Simulation summary

| Compound | Symmetry | Functional | Remark | Result | experiment |
|---|---|---|---|---|---|
| Cd3V2O8 | C2/m | HSE | - | 300 K lattice thermal conductivity (LTC) along a from the Peierls–Boltzmann equation using HSE06 2.89 W/(m K); κL along b at room temperature (BTE, HSE06) 2.13 W/(m K); c-axis κl at room temperature obtained by solving the BTE at the HSE06 level 2.44 W/(m K); phonon mean-free-path at a normalised accumulated thermal conductivity of 0.5 at room temperature (Peierls–Boltzmann equation, HSE06) 13.6 nm; direction-averaged LTC in the isotopically pure limit at room temperature (phonon BTE at the HSE06 level) 2.50 W/(m K); four-phonon scattering rate normalized to the total rate for heat-carrying phonons at room temperature (BTE at the HSE06 level) 14.2 % | - |
| PmS₂ | P2₁/c, no. 14 | HSE | - | 300 K lattice thermal conductivity (LTC) along a from the Peierls–Boltzmann equation using HSE06 2.77 W/(m K); κL along b at room temperature (BTE, HSE06) 3.11 W/(m K); c-axis κl at room temperature obtained by solving the BTE at the HSE06 level 2.97 W/(m K); phonon mean-free-path at a normalised accumulated thermal conductivity of 0.5 at room temperature (Peierls–Boltzmann equation, HSE06) 19.0 nm; direction-averaged LTC in the isotopically pure limit at room temperature (phonon BTE at the HSE06 level) 2.96 W/(m K); four-phonon scattering rate normalized to the total rate for heat-carrying phonons at room temperature (BTE at the HSE06 level) 5.4 % | - |
| ZnBeSe2 | I-42d | HSE | - | 300 K lattice thermal conductivity (LTC) along a from the Peierls–Boltzmann equation using HSE06 17.92 W/(m K); κL along b at room temperature (BTE, HSE06) 17.92 W/(m K); c-axis κl at room temperature obtained by solving the BTE at the HSE06 level 18.18 W/(m K); phonon mean-free-path at a normalised accumulated thermal conductivity of 0.5 at room temperature (Peierls–Boltzmann equation, HSE06) 173.2 nm; direction-averaged LTC in the isotopically pure limit at room temperature (phonon BTE at the HSE06 level) 19.29 W/(m K); four-phonon scattering rate normalized to the total rate for heat-carrying phonons at room temperature (BTE at the HSE06 level) 7.8 % | - |
| MnSiO₃ | C2/c, no. 15 | HSE | without scattering by spins | 300 K lattice thermal conductivity (LTC) along a from the Peierls–Boltzmann equation using HSE06 1.82 W/(m K); κL along b at room temperature (BTE, HSE06) 1.69 W/(m K); c-axis κl at room temperature obtained by solving the BTE at the HSE06 level 4.77 W/(m K); direction-averaged LTC in the isotopically pure limit at room temperature (phonon BTE at the HSE06 level) 2.80 W/(m K); largest eigenvalue of the κl tensor at room temperature (HSE06 + BTE) 4.91 W/(m K) | - |
| Pt₂KSe₃ | R-3m, no. 166 | HSE | - | 300 K lattice thermal conductivity (LTC) along a from the Peierls–Boltzmann equation using HSE06 3.69 W/(m K); κL along b at room temperature (BTE, HSE06) 3.69 W/(m K); c-axis κl at room temperature obtained by solving the BTE at the HSE06 level 0.45 W/(m K); phonon mean-free-path at a normalised accumulated thermal conductivity of 0.5 at room temperature (Peierls–Boltzmann equation, HSE06) 38.4 nm; direction-averaged LTC in the isotopically pure limit at room temperature (phonon BTE at the HSE06 level) 2.68 W/(m K); four-phonon scattering rate normalized to the total rate for heat-carrying phonons at room temperature (BTE at the HSE06 level) 10.6 % | - |
| scheelite-type HfGeO₄ | - | HSE | - | 300 K lattice thermal conductivity (LTC) along a from the Peierls–Boltzmann equation using HSE06 13.75 W/(m K); κL along b at room temperature (BTE, HSE06) 13.75 W/(m K); c-axis κl at room temperature obtained by solving the BTE at the HSE06 level 9.59 W/(m K); phonon mean-free-path at a normalised accumulated thermal conductivity of 0.5 at room temperature (Peierls–Boltzmann equation, HSE06) 55.3 nm; direction-averaged LTC in the isotopically pure limit at room temperature (phonon BTE at the HSE06 level) 12.48 W/(m K); four-phonon scattering rate normalized to the total rate for heat-carrying phonons at room temperature (BTE at the HSE06 level) 2.1 % | - |
| V₄Ti₂O₉ | P-3c1, no. 165 | HSE | without scattering by spins | 300 K lattice thermal conductivity (LTC) along a from the Peierls–Boltzmann equation using HSE06 12.96 W/(m K); κL along b at room temperature (BTE, HSE06) 12.96 W/(m K); c-axis κl at room temperature obtained by solving the BTE at the HSE06 level 11.04 W/(m K); direction-averaged LTC in the isotopically pure limit at room temperature (phonon BTE at the HSE06 level) 12.47 W/(m K); largest eigenvalue of the κl tensor at room temperature (HSE06 + BTE) 12.96 W/(m K) | - |
| K4SnO4 | P-1 | HSE | - | 300 K lattice thermal conductivity (LTC) along a from the Peierls–Boltzmann equation using HSE06 1.37 W/(m K); κL along b at room temperature (BTE, HSE06) 1.27 W/(m K); c-axis κl at room temperature obtained by solving the BTE at the HSE06 level 1.33 W/(m K); phonon mean-free-path at a normalised accumulated thermal conductivity of 0.5 at room temperature (Peierls–Boltzmann equation, HSE06) 11.4 nm; direction-averaged LTC in the isotopically pure limit at room temperature (phonon BTE at the HSE06 level) 1.32 W/(m K); four-phonon scattering rate normalized to the total rate for heat-carrying phonons at room temperature (BTE at the HSE06 level) 13.0 % | - |
| monoclinic HfO₂ | P2₁/c, no. 14 | HSE | - | 300 K lattice thermal conductivity (LTC) along a from the Peierls–Boltzmann equation using HSE06 12.32 W/(m K); κL along b at room temperature (BTE, HSE06) 12.73 W/(m K); c-axis κl at room temperature obtained by solving the BTE at the HSE06 level 10.58 W/(m K); phonon mean-free-path at a normalised accumulated thermal conductivity of 0.5 at room temperature (Peierls–Boltzmann equation, HSE06) 38.3 nm; direction-averaged LTC in the isotopically pure limit at room temperature (phonon BTE at the HSE06 level) 12.00 W/(m K); four-phonon scattering rate normalized to the total rate for heat-carrying phonons at room temperature (BTE at the HSE06 level) 3.3 % | thermal conductivity 1.14 W/(m K) (monoclinic) |
| Ge₂Te₃ | P-31m, no. 162 | HSE06+D3 | without scattering by electrons | 300 K lattice thermal conductivity (LTC) along a from the Peierls–Boltzmann equation using HSE06 2.13 W/(m K); κL along b at room temperature (BTE, HSE06) 2.13 W/(m K); c-axis κl at room temperature obtained by solving the BTE at the HSE06 level 1.54 W/(m K); largest eigenvalue of the κl tensor at room temperature (HSE06 + BTE) 2.13 W/(m K); direction-averaged LTC in the isotopically pure limit at room temperature (phonon BTE at the HSE06 level) 1.95 W/(m K) | - |
| CdAsP | I212121 | HSE | - | 300 K lattice thermal conductivity (LTC) along a from the Peierls–Boltzmann equation using HSE06 5.70 W/(m K); κL along b at room temperature (BTE, HSE06) 3.37 W/(m K); c-axis κl at room temperature obtained by solving the BTE at the HSE06 level 3.94 W/(m K); phonon mean-free-path at a normalised accumulated thermal conductivity of 0.5 at room temperature (Peierls–Boltzmann equation, HSE06) 75.7 nm; direction-averaged LTC in the isotopically pure limit at room temperature (phonon BTE at the HSE06 level) 4.38 W/(m K); four-phonon scattering rate normalized to the total rate for heat-carrying phonons at room temperature (BTE at the HSE06 level) 7.3 % | - |
| SrV4O9 | P4/n | HSE | without scattering by spins | 300 K lattice thermal conductivity (LTC) along a from the Peierls–Boltzmann equation using HSE06 7.80 W/(m K); κL along b at room temperature (BTE, HSE06) 7.80 W/(m K); c-axis κl at room temperature obtained by solving the BTE at the HSE06 level 2.87 W/(m K); direction-averaged LTC in the isotopically pure limit at room temperature (phonon BTE at the HSE06 level) 6.20 W/(m K); largest eigenvalue of the κl tensor at room temperature (HSE06 + BTE) 7.80 W/(m K) | - |